DFT results

compound & functional & remark & result \\
\hline
orthorhombic SrSi$_6$N$_8$ (100) on an orthorhombic Ag$_3$PS$_4$ (100) substrate & r2SCAN+rVV10 & - & work of separation 0.94 J/m²; shortest distance across 2.11 Å; interface dipole 0.48 eV \\
amorphous Ta2O5 on 3C-SiC & dielectric-dependent PBE0 & a learned potential made the glass; this method failed its lab check & calculated insulator gap 5.679 eV \\
orthorhombic SrCaSi (001)/rhombohedral Sr$_3$V$_2$O$_8$ (0001) heterointerface & r2SCAN+rVV10 with HSE06 band edges & - & valence offset (film less substrate) 4.65 eV; conduction offset (film less substrate) 0.25 eV \\
K0.5Ag0.5NbO3/KTaO3 on SrTiO3(001) & a dielectric-dependent hybrid + SOC & - & hole barrier from the first layer into the second 0.698 eV; calculated first layer's gap 2.588 eV; calculated second layer's gap 3.854 eV \\